First-principles data

Within r2SCAN meta-GGA, cubic thallous hexafluorophosphate (space group Pa-3, #205) is found to have a density ρ of 4.88 g/cm3, an energy above the lowest-energy combination of other phases of -141 meV atom⁻¹ and a cohesive energy per atom of 4.05 eV atom⁻¹. As measured, TlPF6 (cubic, Fm-3m) has a density of 4.6 g/cm³. tetragonal Cu3FeS4 (space group I-42m, #121) was studied in GGA-PBE, where its total magnetic moment per atom equals 0.37 μB/atom. hexagonal calcium tetrafluoroberyllate (space group P6_222, #180) was studied in GGA-PBE, where its density ρ equals 2.34 g/cm3, its energy above the lowest-energy combination of other phases equals 25 meV atom⁻¹ and its cohesive energy per atom equals 5.30 eV atom⁻¹. Within r2SCAN+rVV10, orthorhombic Na4Ba3Bi4 (space group Immm, #71) is found to have an E_form of -0.86 eV atom⁻¹. Within GGA-PBE, rhombohedral BeB (space group R-3m, #166) is found to have a bulk modulus K of 182 GPa. rhombohedral K2LiAlH6 (space group R-3m, #166) was studied in HSE06 hybrid DFT, where its computed VBM–CBM gap equals 3.70 eV. SrLa4Ge3 (space group P-6c2) was studied in r2SCAN meta-GGA, where its total magnetic moment per atom equals 0.00 μB/atom. TiFeCo4Si2 (space group R-3m) was studied in r2SCAN meta-GGA, where its largest atom-resolved magnetic moment equals 3.07 μB, its magnetic polarization J equals 1.03 T, its magnitude of the spin polarisation P at the Fermi energy equals 100 % and its energy gain of the FM state over the most stable alternative spin configuration equals 53.7 meV per magnetic atom. rhombohedral LaScSb2 (space group R-3m, #166) was studied in r2SCAN meta-GGA, where its mean atomic volume equals 30.1 Å^3/atom. Within r2SCAN meta-GGA, RbNiCrF6 (space group F-43m) is found to have a computed smallest valence-to-conduction band separation at the same k-point of 3.00 eV. orthorhombic CeTiB4 (space group Cmmm, #65) was studied in r2SCAN meta-GGA, where its density ρ equals 5.85 g/cm3, its energy above the lowest-energy combination of other phases equals 116 meV atom⁻¹, its cohesive energy per atom equals 6.29 eV atom⁻¹ and its D(EF) equals 0.35 per eV per atom. NaH2PO4 (space group Fdd2) was studied in DD-r2SCANH, where its computed VBM–CBM gap equals 10.31 eV. Within r2SCAN meta-GGA, Sc3OsAl5 (space group P-62m) is found to have a bulk modulus K of 100 GPa. Within r2SCAN meta-GGA, O3-NaTiO2 (space group R-3m, #166) is found to have a largest atom-resolved magnetic moment of 0.67 μB, a magnetic polarization J of 0.00 T and an energy gain of the FM state over the most stable alternative spin configuration of -2 meV per magnetic atom. U5Ru6Ge6 (space group Im-3m) was studied in GGA-PBE, where its mean atomic volume equals 18.2 Å^3/atom. monoclinic RbRh(SO4)2 (space group C2/m, #12) was studied in r2SCAN+rVV10, where its mean atomic volume equals 13.7 Å^3/atom. Within GGA-PBE, monoclinic Tl4ZrS4 (space group Cc, #9) is found to have an E_form of -0.77 eV atom⁻¹. hexagonal AlB4O6N (space group P6_3mc, #186) was studied in r2SCAN meta-GGA, where its mean atomic volume equals 7.5 Å^3/atom. monoclinic Cd3ZnTe2Se2 (space group P2_1, #4) was studied in HSE06 hybrid DFT, where its computed VBM–CBM gap equals 1.65 eV. Within the RPA on formation and cohesion (on PBEsol's orbitals), orthorhombic BeSiN2 (space group Pna21) is found to have a RPA formation energy of -1.32 eV atom⁻¹ and an E_coh (RPA) of 5.61 eV atom⁻¹. Within r2SCAN meta-GGA, tetragonal magnesium dihydride (space group P4/nmm, #129) is found to have a total magnetic moment per atom of 0.00 μB/atom. Within r2SCAN+U, orthorhombic FeTiF7 (space group Imma, #74) is found to have a computed VBM–CBM gap of 3.84 eV. Within r2SCAN+U, tetragonal RbCr2F6 (space group P4_122, #91) is found to have a density ρ of 3.53 g/cm3 and an energy above the lowest-energy combination of other phases of 26 meV atom⁻¹. chalcostibite CuSbS2 (space group Pnma) was studied in HSE06 hybrid DFT, where its computed smallest valence-to-conduction band separation at the same k-point equals 1.60 eV and its computed SOC-corrected band gap equals 1.56 eV. Experimentally, CuSbS2 (Pnma) has a smallest direct gap of 1.6 eV (300 K, optical absorption) and a band gap of 1.5 eV (direct, p-type).